r²SCANh gives InTaO3 (P4mm) (no spin) a theoretical direct gap Eg^dir of 2.52 eV and a volumetric mass density of 7.28 g cm⁻³.
r²SCAN+rVV10 gives AgHgInS3 (C222_1, #20) a bulk elastic modulus of 49 GPa.
r²SCAN+rVV10 gives NbRhGe (P-62m, #189) (remark: without scattering by electrons; metallic, and in good metals electrons carry most of the heat; the lattice part leaves out scattering by electrons, so may be too high) a lattice thermal conductivity κa at 300 K from r2SCAN BTE calculations of 4.11 W/(m·K), a κL along b at 300 K (r2SCAN, phonon BTE) of 4.11 W/(m·K), a c-axis lattice thermal conductivity at 300 K from the Boltzmann transport equation with r2SCAN of 5.79 W/(m·K), a κL (avg., isotopically pure, 300 K, r2SCAN-BTE) of 4.69 W/(m·K) and a phonon thermal conductivity κph in the direction where it is highest, from the Boltzmann equation with r2SCAN at 300 K of 5.79 W/(m·K).
PBEsol predicts that In11S16 (C2/m, #12) has an E_form of -0.59 eV per atom.